Calculations on an ordered alloy with Zn on 1 of 16 Si sites in silicon (Si) (Fd-3m) (charge-neutral Si15Zn cell with F-43m symmetry, under [111] uniaxial tensile stress, remaining stresses zero) with r2SCAN yield a lateral strain in the [1-10] direction at 15% elongation of -2.6 %, a lateral strain in the [1-10] direction at 17.5% elongation of -2.7 %, a lateral strain in the [1-10] direction at 20% elongation of -2.9 % and a lateral strain in the [1-10] direction at 22.5% elongation of -3.0 %.